Calculated properties

## orthorhombic CaScO(BO<sub>3</sub>) [No. 62], p-type transport
r2SCAN + SOC results
Seebeck coefficient α for a doping density of 1e+18/cm³ at 900 K: 783 μV K⁻¹
Seebeck coefficient α for a doping density of 1e+19/cm³ at 900 K: 585 μV K⁻¹
Seebeck coefficient α for a doping density of 1e+20/cm³ at 900 K: 387 μV K⁻¹
Seebeck coefficient α for a doping density of 1e+21/cm³ at 900 K: 195 μV K⁻¹

## HgSO4 [Pmn21], holes
r2SCAN + SOC results
Seebeck coefficient α for a doping density of 1e+18/cm³ at 900 K: 810 μV K⁻¹
Seebeck coefficient α for a doping density of 1e+19/cm³ at 900 K: 612 μV K⁻¹
Seebeck coefficient α for a doping density of 1e+20/cm³ at 900 K: 413 μV K⁻¹
Seebeck coefficient α for a doping density of 1e+21/cm³ at 900 K: 215 μV K⁻¹

## orthorhombic Pt<sub>2</sub>NiGe [No. 69], electron transport
r2SCAN + SOC results
remark: The undoped crystal's own electrons and holes change the coefficient by 10 μV/K or more up to 10²¹ per cm³ at 300 K, up to 10²¹ at 600 K and up to 10²¹ at 900 K, and the second set's often at heavier doping and lower temperature too. Those values, of which some even have their sign reversed, hang on the overlap, and on giving electrons and holes the same relaxation time. HSE06 gives these bands no gap
Seebeck coefficient α for a doping density of 1e+18/cm³ at 900 K: -9 μV K⁻¹
Seebeck coefficient α for a doping density of 1e+19/cm³ at 900 K: -9 μV K⁻¹
Seebeck coefficient α for a doping density of 1e+20/cm³ at 900 K: -12 μV K⁻¹
Seebeck coefficient α for a doping density of 1e+21/cm³ at 900 K: -44 μV K⁻¹

## orthorhombic Y<sub>2</sub>GeNbN<sub>5</sub> [No. 36], electron transport
HSE06 + SOC results
Seebeck coefficient α for a doping density of 1e+18/cm³ at 900 K: -566 μV K⁻¹
Seebeck coefficient α for a doping density of 1e+19/cm³ at 900 K: -376 μV K⁻¹
Seebeck coefficient α for a doping density of 1e+20/cm³ at 900 K: -191 μV K⁻¹
Seebeck coefficient α for a doping density of 1e+21/cm³ at 900 K: -53 μV K⁻¹

## fluorite-type radium fluoride, electron transport
r2SCAN + SOC results
Seebeck coefficient α for a doping density of 1e+18/cm³ at 900 K: -529 μV K⁻¹
Seebeck coefficient α for a doping density of 1e+19/cm³ at 900 K: -332 μV K⁻¹
Seebeck coefficient α for a doping density of 1e+20/cm³ at 900 K: -151 μV K⁻¹

## alpha-boron trioxide [No. 152], electron transport
HSE06 + SOC results
Seebeck coefficient α for a doping density of 1e+18/cm³ at 900 K: -783 μV K⁻¹
Seebeck coefficient α for a doping density of 1e+19/cm³ at 900 K: -584 μV K⁻¹
Seebeck coefficient α for a doping density of 1e+20/cm³ at 900 K: -387 μV K⁻¹
Seebeck coefficient α for a doping density of 1e+21/cm³ at 900 K: -196 μV K⁻¹

## tetragonal SrGaAlS<sub>4</sub> [No. 125], p-type transport
r2SCAN + SOC results
Seebeck coefficient α for a doping density of 1e+18/cm³ at 900 K: 759 μV K⁻¹
Seebeck coefficient α for a doping density of 1e+19/cm³ at 900 K: 560 μV K⁻¹
Seebeck coefficient α for a doping density of 1e+20/cm³ at 900 K: 362 μV K⁻¹
Seebeck coefficient α for a doping density of 1e+21/cm³ at 900 K: 168 μV K⁻¹

## anti-NiAs-type rhodium monoboride, p-type transport
r2SCAN + SOC results
remark: The undoped crystal's own electrons and holes change the coefficient by 10 μV/K or more up to 10²¹ per cm³ at 300 K, up to 10²¹ at 600 K and up to 10²¹ at 900 K, and the second set's often at heavier doping and lower temperature too. Those values hang on the overlap, and on giving electrons and holes the same relaxation time. r2SCAN can close a real gap. HSE06 gives these bands no gap
Seebeck coefficient α for a doping density of 1e+18/cm³ at 900 K: 0 μV K⁻¹
Seebeck coefficient α for a doping density of 1e+19/cm³ at 900 K: 0 μV K⁻¹
Seebeck coefficient α for a doping density of 1e+20/cm³ at 900 K: 0 μV K⁻¹
Seebeck coefficient α for a doping density of 1e+21/cm³ at 900 K: 0 μV K⁻¹

## orthorhombic rhodium(III) oxide (Rh<sub>2</sub>O<sub>3</sub>) [No. 60], electron transport
HSE06 + SOC results
Seebeck coefficient α for a doping density of 1e+18/cm³ at 900 K: -807 μV K⁻¹
Seebeck coefficient α for a doping density of 1e+19/cm³ at 900 K: -609 μV K⁻¹
Seebeck coefficient α for a doping density of 1e+20/cm³ at 900 K: -411 μV K⁻¹
Seebeck coefficient α for a doping density of 1e+21/cm³ at 900 K: -221 μV K⁻¹

## BaPtO2 [Cmcm, orthorhombic], p-type conduction
HSE06 + SOC results
Seebeck coefficient α for a doping density of 1e+18/cm³ at 900 K: 763 μV K⁻¹
Seebeck coefficient α for a doping density of 1e+19/cm³ at 900 K: 564 μV K⁻¹
Seebeck coefficient α for a doping density of 1e+20/cm³ at 900 K: 365 μV K⁻¹
Seebeck coefficient α for a doping density of 1e+21/cm³ at 900 K: 160 μV K⁻¹

## AgBi2CuO2Se2 [P-4m2], holes
HSE06 + SOC results
Seebeck coefficient α for a doping density of 1e+18/cm³ at 900 K: 163 μV K⁻¹
Seebeck coefficient α for a doping density of 1e+19/cm³ at 900 K: 549 μV K⁻¹
Seebeck coefficient α for a doping density of 1e+20/cm³ at 900 K: 368 μV K⁻¹
Seebeck coefficient α for a doping density of 1e+21/cm³ at 900 K: 181 μV K⁻¹

## Ruddlesden–Popper antiperovskite Li<sub>7</sub>O<sub>2</sub>Br<sub>3</sub>, p-type transport
r2SCAN + SOC results
Seebeck coefficient α for a doping density of 1e+18/cm³ at 900 K: 843 μV K⁻¹
Seebeck coefficient α for a doping density of 1e+19/cm³ at 900 K: 644 μV K⁻¹
Seebeck coefficient α for a doping density of 1e+20/cm³ at 900 K: 446 μV K⁻¹
Seebeck coefficient α for a doping density of 1e+21/cm³ at 900 K: 251 μV K⁻¹

## cubic NaBa<sub>4</sub>B<sub>3</sub>N<sub>6</sub> [No. 229], p-type transport
r2SCAN + SOC results
Seebeck coefficient α for a doping density of 1e+18/cm³ at 900 K: 801 μV K⁻¹
Seebeck coefficient α for a doping density of 1e+19/cm³ at 900 K: 603 μV K⁻¹
Seebeck coefficient α for a doping density of 1e+20/cm³ at 900 K: 407 μV K⁻¹
Seebeck coefficient α for a doping density of 1e+21/cm³ at 900 K: 223 μV K⁻¹

## monoclinic MgHg<sub>2</sub>Te<sub>3</sub> [No. 9], p-type transport
r2SCAN + SOC results
remark: The undoped crystal's own electrons and holes change the coefficient by 10 μV/K or more up to 10¹⁸ per cm³ at 600 K and up to 10¹⁹ at 900 K, and the second set's often at heavier doping and lower temperature too. Those values, of which some even have their sign reversed, hang on the gap, and on giving electrons and holes the same relaxation time. r2SCAN usually makes a gap too narrow. HSE06 gives these bands a gap of 0.77 eV
Seebeck coefficient α for a doping density of 1e+18/cm³ at 900 K: -67 μV K⁻¹
Seebeck coefficient α for a doping density of 1e+19/cm³ at 900 K: 377 μV K⁻¹
Seebeck coefficient α for a doping density of 1e+20/cm³ at 900 K: 235 μV K⁻¹
Seebeck coefficient α for a doping density of 1e+21/cm³ at 900 K: 84 μV K⁻¹

## MgHgS2 [P-4m2], holes
r2SCAN + SOC results
Seebeck coefficient α for a doping density of 1e+18/cm³ at 900 K: 765 μV K⁻¹
Seebeck coefficient α for a doping density of 1e+19/cm³ at 900 K: 567 μV K⁻¹
Seebeck coefficient α for a doping density of 1e+20/cm³ at 900 K: 371 μV K⁻¹
Seebeck coefficient α for a doping density of 1e+21/cm³ at 900 K: 192 μV K⁻¹

## Na3BO3 [P21/c], electrons
r2SCAN + SOC results
Seebeck coefficient α for a doping density of 1e+18/cm³ at 900 K: -551 μV K⁻¹
Seebeck coefficient α for a doping density of 1e+19/cm³ at 900 K: -354 μV K⁻¹
Seebeck coefficient α for a doping density of 1e+20/cm³ at 900 K: -170 μV K⁻¹